RPBE//rev-vdW-DF2 predicts that SiHN(CH3)2(a) → N(CH3)2(a) + SiH(a) on the molybdenum (110) surface (remark: not checked against measurements) has a ΔE_rxn (species adsorbed separately) of 0.10 eV.
optB88-vdW//rev-vdW-DF2 predicts that the reaction Ti(N(CH3)2)(Cp)* → Ti(Cp)* + N(CH3)2* on Si-terminated TiSi(210) (axes b < c < a) (remark: this method puts whole depositions too far uphill) has a ΔE_rxn (species adsorbed separately) of 0.82 eV.
rev-vdW-DF2 gives NH* dissociation to H* and N* on the Rh(211) surface (remark: not checked against measurements) a ΔE_rxn (species adsorbed separately) of -0.13 eV.
rev-vdW-DF2//r²SCAN+rVV10 predicts that the reaction Cl* + H* → HCl(g) (recombinative desorption) at neighbouring atoms of two dimers in one row (Ge-Cl and Ge-H) on otherwise H-covered Ge(001)-2×1, with one As atom as the first atom's partner in its dimer (no H on As, 2.56 nm² cell) (remark: not checked against measurements) has a reaction energy ΔEr to the isolated products of 1.85 eV.
rev-vdW-DF2 gives the reaction AlH(N(CH3)2)2* → AlH(N(CH3)2)* + N(CH3)2* on Al-terminated RuAl(100) (remark: this method puts whole depositions too far uphill) a ΔE_rxn (species adsorbed separately) of 0.87 eV.
RPBE//rev-vdW-DF2 gives the splitting of SiCl3N(CH3)2* into N(CH3)2* and SiCl3* on the CoSi2(111) surface with silicon as the outermost layer (remark: not checked against measurements) a ΔE_rxn (species adsorbed separately) of -0.34 eV.
RPBE//rev-vdW-DF2 gives the reaction Ti(CH3CH(CH3)O)* + H* → Ti* + CH3CH(CH3)OH* on Si-terminated C49-TiSi2(021) (axes a < c < b) (remark: this method puts whole depositions too far uphill) a ΔE_rxn (species adsorbed separately) of 1.88 eV.
ωB97M-V//r²SCAN+rVV10 with a CCSD(T) cluster correction predicts that the reaction SiH3* → SiH* + H2(g) (elimination from an adsorbed fragment; the group's H leaves with one of its own H atoms) at two bonded surface atoms (Ge-SiH3 and Ge-H) on otherwise H-covered Ge(110) (1.36 nm² cell) (remark: not checked against measurements) has a reaction energy ΔEr to the isolated products of 2.25 eV, a surface reaction energy excluding product desorption of 2.16 eV and a desorption energy E_des (gaseous product) of 0.08 eV.